Ti-terminated TiB2(0001)–Ta(110) interface | r²SCAN+rVV10 | spacing 2.46 Å
Bi on Si(001) | r²SCAN with HSE06 band edges | electron barrier 0.58 eV | hole barrier 0.54 eV
a-Ti0.6Ta0.4O1.89N0.21 deposited on GaN | dielectric-dependent PBE0 (remark: a learned potential made the glass) | calculated insulator gap 4.352 eV
Pr2O3(110) (Ia-3) covered by LaOF(100) (P4/nmm) | r²SCAN+rVV10 | work of separation 2.21 J/m² | shortest distance across 2.31 Å | interface dipole 0.19 eV
junction between In0.5625Ga0.4375As0.875Sb0.125 and InAsSb (Sb content 62.5%), coherently strained to (001)-oriented Al0.6875Ga0.3125Sb | HSE06+SOC (remark: a layer has next to no gap) | electron barrier from the first layer into the second 0.252 eV | hole barrier from the first layer into the second -0.309 eV | calculated first layer's gap 0.031 eV | calculated second layer's gap -0.025 eV
B4C(010) (Cm) with a Sn(110) (I4_1/amd) overlayer | r²SCAN+rVV10 with HSE06 band edges (remark: this method failed a lab check: a barrier's change between two metals on one substrate) | electron barrier 1.90 eV | hole barrier 1.88 eV
a-Ta0.7Lu0.3O2.2 deposited on GaN | r²SCAN with hybrid band edges (remark: a learned potential made the glass; this method failed a lab check: barrier for electrons) | electron barrier 1.293 eV
As2Te3(100) (C2/m) covered by MoC(10-10) (P-6m2) | r²SCAN+rVV10 (remark: this method failed a lab check: work of separation) | work of separation 0.78 J/m²
As2Se3(010) (P2_1/c) covered by GaSb(110) (F-43m) | r²SCAN+rVV10 | work of separation 0.36 J/m² | shortest distance across 2.66 Å | interface dipole 0.05 eV
MgTe2(110) (Pa-3) covered by La2O3(0001) (P-3m1) | r²SCAN+rVV10 | work of separation 1.02 J/m² | shortest distance across 1.88 Å | interface dipole -1.47 eV
corundum-type Al2O3(11−20)–W(110) interface | r²SCAN+rVV10 with HSE06 band edges | electron barrier 2.99 eV [measured: W on Al2O3: Schottky barrier for electrons 3.9 eV (film, STM hot-electron injection)]
a-Al2O3 covered by crystalline Ti3VC4, with 4.5 interfacial O atoms per nm² | r²SCAN (remark: a learned potential made the glass) | work function of the parted electrode 4.617 eV
Sr3La on amorphous Al2O3 | r²SCAN (remark: a learned potential made the glass; this method failed a lab check: effective work function on HfO₂) | effective work function 3.352 eV
CaNb2O4(010) (Pbcm) with a Li(110) (Im-3m) overlayer | r²SCAN+rVV10 with HSE06 band edges (remark: this method failed a lab check: a barrier's change between two metals on one substrate) | electron barrier 1.82 eV | hole barrier 0.27 eV
YPtSb(110) (F-43m) covered by LaVO4(001) (P2_1/c) | r²SCAN+rVV10 | work of separation 1.34 J/m² | shortest distance across 2.20 Å | interface dipole 0.35 eV
ZnSb(010) (Pbca) covered by ZnRh2O4(110) (Fd-3m) | r²SCAN+rVV10 | work of separation 2.28 J/m² | shortest distance across 1.98 Å | interface dipole 0.25 eV